Computed values

compound, space group, method, remark, relative energy E_rel (reference: I4̄2m structure) [meV atom⁻¹]
defect chalcopyrite cadmium indium selenide, -, PET-MAD-S 1.6 (machine-learned potential), -, -3.42
BaSrZr₂O₆, "Pmm2, No. 25", rigid-ion Morse (force field), doubtful, -0.76